{"compound": "a 6-atom Mo cluster on bare hexagonal La2O3(0001)", "system": "unreacted with the surface", "method": "rev-vdW-DF2", "remark": "the same calculation in r2SCAN+rVV10 missed its lab check; the flat form isn't level", "energy of the heaped or upright form less the flat-lying form [eV]": -0.60}
{"compound": "O vacancy close to the o-HfO2(100)/a-SiO2 heterointerface", "system": "0.4 Å deep on the o-HfO2 side of interface 2, site bound to 2 Hf", "method": "TASK", "remark": "one site in one model; the same calculation in HSE06 missed its lab check", "effective correlation energy U (charge +1) [eV]": -0.12, "effective correlation energy U (charge 0) [eV]": 0.98, "effective correlation energy U (charge -1) [eV]": -0.27}
{"compound": "α-quartz GeO2", "space_group": "P3121", "system": "F on O's site next to F on O's site, charge +1, spin 1/2, about C1 symmetry, nucleus: O with 2 Ge at 1.74 to 1.76 Å, 3.07 Å from the atom with the most spin", "method": "DD-PBE0 on HSE06 geometries", "remark": "this charge is never the stable one", "isotropic ¹⁷O hyperfine coupling a [MHz]": -16.2, "axial ¹⁷O hyperfine coupling b (A∥ = a + 2b) [MHz]": -2.89, "quadrupole coupling eQVzz/h of ¹⁷O [MHz]": -7.48, "net spin on the atom (in its Voronoi cell) [electrons]": 0.027}
{"compound": "amorphous ternary oxide containing indium and zinc in a mole ratio of 1 to 5", "system": "Zn atom (bonded to 4 O; 2.25 Å from the defect) at interstitial H (charge +1; as a hydroxyl; nearest metals Zn at 2.2 Å, Zn at 2.3 Å, Zn at 2.4 Å, Zn at 2.5 Å and Zn at 2.6 Å)", "method": "DFT-r2SCAN", "remark": "not checked against measurements; a learned potential made the glass; without the cell's charged background, about 0.2 eV higher per unit of positive charge; with the core hole its sign may differ", "initial-state Zn 1s binding-energy shift (relative to its element's mean in the defect-free film) [eV]": 0.37, "initial-state Zn 1s binding-energy shift (relative to the same atom without the defect) [eV]": 0.29}
{"compound": "reaction Ru(cymene)(chd)* + O* → Ru(chd)* + cyclo[C(CH(CH3)2)CHCHC(CH3)(O)CHCH]* on Ru(10-11)", "system": "chd: 1,3-cyclohexadiene, cymene: p-cymene", "method": "optB88-vdW//rev-vdW-DF2", "remark": "this method puts whole depositions too far uphill; an adsorbate's ring lies on the surface, and has nearly left its metal", "reaction energy (each species adsorbed separately) [eV]": -2.23}
{"compound": "SrHfO3 perovskite with 1 W on Hf sites and 1 strontium vacancy per 8 f.u.", "system": "lowest-energy configuration found, zero stress, space group P1, pseudocubic axes a ≤ b ≤ c, single-domain response at 0 K and constant strain", "method": "DFT-PBEsol", "remark": "the same calculation in r2SCAN+rVV10 missed its lab check; the cell is polar, so this may be a frozen ferroelectric's response", "mean static permittivity": 39.0, "static permittivity along a": 44.1, "static permittivity along b": 39.2, "static permittivity along c": 33.8}
{"compound": "adsorbed HCOOH on β-Ga2O3(010) after fluorination to 2.9 terminal plus 8.7 bridging F per nm²", "system": "non-dissociative adsorption, θ = 0.73 nm⁻²", "method": "HSE06-D3//r2SCAN+rVV10", "remark": "not checked against measurements; the surface is metastable, as it has a lower form", "adsorption energy (negative if bound) [eV]": -1.51}
{"compound": "amorphous Si2N2O with 1.7 NH2, 3.4 OH and 3.4 NH per nm²", "system": "etch step (*N)(*O)2Si(NH2) + HCl(g) → (*N)(*O)2SiCl + NH3(g) (HCl replacing NH2), at the Si that starts bonded to O at 1.63, O at 1.64, N at 1.71 and N at 1.72 Å, whose 1.71 Å bond breaks, 1.18 nm² cell", "method": "r2SCAN+rVV10", "remark": "one patch of a glass that a learned potential made; one site of one small amorphous model; the surface is metastable, as it has a lower form", "highest occupied level of the slab (before the step, relative to vacuum) [eV]": -5.58, "lowest unoccupied level of the slab (before the step, relative to vacuum) [eV]": -1.14}
{"compound": "bare Ta(110)", "system": "N atom (bonded to 2 H and C, and to Ta of the surface) of intact adsorbed aniline, coverage 0.81 per nm²", "method": "PBEsol ΔSCF on r2SCAN+rVV10 geometries", "remark": "its lab check passed, but had no case like this", "core-level N 1s binding energy (from the Fermi level, calibrated to one measured line) [eV]": 400.78}
{"compound": "InP", "space_group": "F-43m", "system": "interstitial H at the P core of the Lomer edge dislocation, Burgers vector 1/2⟨110⟩, line along ⟨110⟩, glide plane (001), core structure: 5/7 ring, one defect per 16.7 Å of line", "method": "HSE06 on r2SCAN geometries", "remark": "not checked against measurements; the crystal between the cell's cores is strongly sheared", "most stable charge state (at the core, Fermi level at mid-gap) [e]": 1, "most stable charge state (in the bulk, Fermi level at mid-gap) [e]": 1, "transition level above the bulk valence band (+1/-1, in the bulk) [eV]": 1.33}
{"compound": "aqueous oxidation of the Si-Si bond of SiF3-SiH2CH3 (a cluster model of carbon-doped silicon) by HO2⁻", "system": "3 additional explicit water molecules, 1 M etchant, stepwise oxidation, alternative to the lowest pathway found", "method": "DLPNO-CCSD(T)/CBS//B3LYP-D4 plus ωB97M-V/SMD solvation", "remark": "this method missed its lab check; rough, as a constrained structure stands in for a saddle", "Gibbs energy barrier at 25 °C (largest rise from the reactants or any minimum reached first) [kJ/mol]": 81.1}
{"compound": "HfZrO4 (HZO)", "space_group": "No. 7", "system": "Si–W defect pair (SiHf–WHf), polar orthorhombic phase, Hf and Zr in alternate (001) planes, charge 0, spin 1, about C1 symmetry, nucleus: Zr with 7 O at 2.11 to 2.30 Å, 3.36 Å from the atom with the most spin", "method": "PBEsol on HSE06 geometries", "remark": "hardly checked against measurements for such a metal; the isotropic part is numerically unsure by about 3 MHz; the isotropic part lacks core polarization", "isotropic ⁹¹Zr hyperfine coupling a [MHz]": -5.00}